* diffusion of the Si self-interstitial along the coincidence interface of Si-terminated NiSi2(111) with N-terminated TiN(111), matched at 7:12 surface cells, rotated by 10.9°, TiN strained by -2.8% and -2.8%: RPBE (remark: the same calculation in r2SCAN missed its lab check; an idealized interface; the defect's lowest form includes an antisite, and might come apart) defect segregation energy with respect to bulk NiSi2 (negative = bound) -3.33 eV
* diffusion of the interstitial C along the Σ3 (111)[1-10] symmetric tilt grain boundary in fluorite NiSi2: RPBE (remark: not checked against measurements; some host atoms leave their sites in the lowest form) defect segregation energy with respect to bulk NiSi2 (negative = bound) -1.21 eV
* diffusion of the interstitial H along the coincidence interface of Si-terminated NiSi2(111) with Si-terminated 3C-SiC(111), matched at 9:13 surface cells, rotated by 13.9°, SiC strained by 2.9% and 2.9%: GGA-PBEsol (remark: the same calculation in r2SCAN missed its lab check; an idealized interface; some host atoms leave their sites in the lowest form) defect segregation energy with respect to bulk NiSi2 (negative = bound) -1.14 eV